Relaxed structures from a DFT study of P on Zn's site in MgZnO2 (Pmc21)

They can include metastable forms and reference structures, such as a clean host or a free molecule. Learned potentials proposed many of the starting structures, and made any amorphous part.

A periodic cell (Mg16O32PZn15, charge +1), relaxed in HSE06 with forces of up to 0.23 eV/Å left:
64
Lattice="-6.5291 5.614 5.1527 -6.5291 5.614 -5.1527 -6.5291 -5.614 5.1527" pbc="T T T"
Mg -6.487 4.699 -2.552
O -4.898 3.75 -2.001
O -8.122 3.792 -2.004
O -9.73 6.541 -1.988
O -11.428 1.884 -0.305
Mg -9.78 0.945 -0.162
Zn -11.428 3.784 -0.128
Mg -6.53 0.968 -0.015
Mg -3.268 0.969 -0.016
Zn -8.203 3.743 -0.018
Zn -4.898 3.718 -0.013
Mg -9.805 6.552 -0.008
Zn -11.428 9.39 0.006
O -11.428 7.491 0.549
O -8.199 1.846 0.586
O -4.899 1.849 0.613
O -13.03 4.681 0.633
O -9.825 4.681 0.632
O -6.543 4.656 0.557
O -13.05 10.368 0.632
Mg -6.58 -0.925 2.514
Mg -3.217 -0.925 2.515
Zn -14.713 1.912 2.537
Zn -8.143 1.911 2.538
Mg -6.542 4.594 2.531
Zn -11.428 7.491 2.532
Mg -9.839 -0.916 2.6
P -11.425 1.81 2.645
Zn -4.899 1.841 2.596
Mg -13.06 4.618 2.596
Mg -9.795 4.618 2.596
Zn -14.598 7.505 2.553
O -4.899 -1.68 3.014
O -16.172 6.458 3.001
O -8.204 -1.822 3.148
O -6.596 0.927 3.165
O -11.427 3.354 3.231
O -14.674 3.722 3.164
O -8.181 3.723 3.164
O -4.899 3.734 3.166
O -13.001 6.49 3.172
O -9.854 6.49 3.171
O -12.723 1.084 3.349
O -10.126 1.084 3.349
Mg -6.546 -4.669 4.991
Zn -8.123 -1.87 5.135
Mg -6.522 0.938 5.145
Zn -14.737 3.757 5.155
Zn -8.118 3.758 5.154
Mg -13.042 0.978 5.433
Mg -9.812 0.978 5.435
Zn -11.428 3.713 5.401
O -8.128 -3.767 5.738
O -9.784 -0.958 5.71
O -14.736 1.882 5.715
O -8.12 1.884 5.715
O -13.082 4.703 5.688
O -9.774 4.703 5.689
O -16.335 4.753 5.784
O -11.428 1.876 5.951
Mg -9.784 -1.02 7.684
Zn -14.785 1.89 7.705
Zn -11.428 1.895 7.968
O -13.212 0.844 8.155

A periodic cell (Mg16O32PZn15, charge +3), relaxed in DD-RSH-CAM with forces of up to 0.13 eV/Å left:
64
Lattice="-6.5291 5.614 5.1527 -6.5291 5.614 -5.1527 -6.5291 -5.614 5.1527" pbc="T T T"
Mg -6.489 4.585 -2.605
Mg -9.762 4.67 -2.592
O -4.898 3.728 -1.969
O -8.133 3.776 -2.005
O -9.778 6.517 -1.953
Zn -11.428 3.963 -0.085
Mg -9.725 0.907 0.014
Mg -6.506 0.944 -0.035
Mg -3.291 0.944 -0.035
Zn -4.899 3.729 0.028
Zn -8.138 3.759 -0.031
Mg -13.075 6.575 0.021
Mg -9.781 6.574 0.021
Zn -11.428 9.341 -0.029
O -4.899 1.847 0.601
O -8.148 1.862 0.581
O -13.064 4.673 0.605
O -9.792 4.672 0.605
O -6.53 4.725 0.584
O -11.427 7.464 0.574
O -13.051 10.31 0.619
O -11.428 1.754 0.999
Mg -9.837 -1.029 2.547
P -11.427 1.824 2.545
Zn -14.914 1.998 2.49
Zn -7.94 1.999 2.49
Mg -13.129 4.648 2.544
Mg -9.726 4.647 2.544
Mg -6.564 -0.943 2.561
Zn -4.898 1.86 2.586
Mg -6.504 4.706 2.573
Zn -14.683 7.483 2.582
Zn -11.427 7.46 2.557
O -11.428 3.308 2.972
O -8.193 -1.838 3.148
O -4.899 -1.843 3.146
O -12.681 1.097 3.077
O -10.175 1.096 3.077
O -4.898 3.754 3.144
O -6.548 0.903 3.199
O -14.719 3.769 3.169
O -8.136 3.77 3.169
O -13.048 6.484 3.154
O -9.807 6.484 3.155
O -16.333 6.564 3.229
Zn -8.188 -1.855 5.122
Mg -6.601 -4.708 5.166
Mg -13.037 0.972 5.221
Mg -9.819 0.973 5.221
Zn -14.71 3.737 5.167
Zn -8.145 3.737 5.167
Zn -11.427 3.738 5.407
O -8.178 -3.752 5.734
O -9.796 -0.889 5.737
O -14.669 1.854 5.731
O -8.186 1.854 5.731
O -13.059 4.687 5.727
O -9.796 4.688 5.727
O -11.428 1.863 5.781
O -16.334 4.696 5.771
Mg -9.822 -0.908 7.725
Zn -14.701 1.869 7.734
Zn -11.427 1.868 7.772
O -13.051 0.951 8.381

A periodic cell (Mg16O32PZn15, charge +2, net moment 1 μB), relaxed in DD-RSH-CAM with forces of up to 0.20 eV/Å left:
64
Lattice="-6.5291 5.614 5.1527 -6.5291 5.614 -5.1527 -6.5291 -5.614 5.1527" pbc="T T T"
Mg -6.49 4.593 -2.601
Mg -9.762 4.678 -2.591
O -4.898 3.733 -1.974
O -8.133 3.783 -2.007
O -9.779 6.522 -1.95
Zn -11.428 3.965 -0.082
Mg -9.721 0.911 0.011
Mg -6.505 0.951 -0.032
Mg -3.291 0.951 -0.031
Zn -4.898 3.739 0.025
Zn -8.141 3.768 -0.03
Mg -13.073 6.581 0.022
Mg -9.781 6.582 0.022
Zn -11.427 9.351 -0.029
O -8.147 1.87 0.579
O -4.899 1.858 0.597
O -13.064 4.687 0.612
O -9.791 4.686 0.611
O -6.528 4.735 0.587
O -11.427 7.475 0.572
O -13.051 10.318 0.623
O -11.428 1.745 1.005
P -11.427 1.816 2.547
Zn -14.896 1.992 2.498
Zn -7.958 1.993 2.498
Mg -13.125 4.655 2.549
Mg -9.73 4.655 2.548
Mg -9.836 -1.022 2.551
Mg -6.563 -0.936 2.562
Zn -4.898 1.863 2.585
Mg -6.505 4.705 2.573
Zn -14.685 7.488 2.584
Zn -11.427 7.461 2.557
O -11.428 3.295 2.979
O -8.193 -1.831 3.145
O -4.898 -1.833 3.142
O -12.68 1.098 3.085
O -10.175 1.097 3.086
O -4.898 3.758 3.142
O -6.547 0.909 3.202
O -14.716 3.775 3.166
O -8.138 3.775 3.166
O -13.049 6.49 3.16
O -9.806 6.489 3.161
O -16.334 6.561 3.227
Zn -8.184 -1.846 5.123
Mg -6.605 -4.703 5.163
Mg -13.038 0.979 5.227
Mg -9.817 0.979 5.227
Zn -14.709 3.746 5.164
Zn -8.146 3.746 5.164
Zn -11.427 3.746 5.391
O -8.178 -3.744 5.732
O -9.797 -0.879 5.739
O -14.669 1.863 5.73
O -8.185 1.863 5.729
O -13.06 4.698 5.73
O -9.794 4.698 5.73
O -11.427 1.869 5.781
O -16.333 4.704 5.775
Mg -9.821 -0.909 7.725
Zn -14.7 1.874 7.736
Zn -11.427 1.876 7.775
O -13.051 0.947 8.379

A periodic cell (Mg16O32PZn15, charge +1), relaxed in DD-RSH-CAM with forces of up to 0.26 eV/Å left:
64
Lattice="-6.5291 5.614 5.1527 -6.5291 5.614 -5.1527 -6.5291 -5.614 5.1527" pbc="T T T"
Mg -6.483 4.689 -2.569
O -8.118 3.8 -2.008
O -4.898 3.751 -2.002
O -9.737 6.548 -1.985
O -11.428 1.884 -0.319
Mg -9.786 0.945 -0.156
Zn -11.428 3.78 -0.137
Mg -6.529 0.951 -0.017
Mg -3.268 0.951 -0.018
Zn -8.193 3.743 -0.02
Zn -4.899 3.722 -0.007
Mg -9.802 6.55 -0.009
Zn -11.427 9.383 -0.003
O -11.427 7.482 0.548
O -8.193 1.843 0.578
O -4.898 1.842 0.597
O -13.033 4.679 0.623
O -9.823 4.679 0.622
O -6.542 4.657 0.57
O -13.045 10.363 0.625
Mg -6.58 -0.912 2.524
Mg -3.217 -0.913 2.523
Zn -14.728 1.921 2.53
Zn -8.13 1.92 2.531
Mg -6.542 4.611 2.537
Zn -11.428 7.482 2.535
Mg -9.843 -0.924 2.584
Zn -4.899 1.849 2.584
Mg -13.075 4.629 2.578
Mg -9.78 4.629 2.578
Zn -14.601 7.502 2.555
P -11.427 1.815 2.689
O -4.898 -1.68 3.006
O -16.17 6.465 3.016
O -8.208 -1.814 3.145
O -6.59 0.934 3.168
O -11.427 3.344 3.248
O -14.676 3.73 3.16
O -8.179 3.73 3.161
O -4.899 3.742 3.156
O -13.001 6.486 3.173
O -9.854 6.487 3.173
O -12.716 1.091 3.35
O -10.137 1.093 3.352
Mg -6.54 -4.67 4.995
Zn -8.133 -1.871 5.132
Mg -6.524 0.936 5.143
Zn -14.732 3.756 5.156
Zn -8.123 3.756 5.157
Mg -13.036 0.97 5.428
Mg -9.819 0.969 5.43
Zn -11.428 3.709 5.42
O -8.133 -3.771 5.73
O -9.784 -0.958 5.723
O -14.728 1.875 5.716
O -8.126 1.875 5.716
O -13.085 4.699 5.705
O -9.77 4.698 5.705
O -16.339 4.749 5.777
O -11.428 1.867 5.954
Mg -9.784 -1.002 7.69
Zn -14.783 1.888 7.707
Zn -11.428 1.887 7.972
O -13.215 0.85 8.168
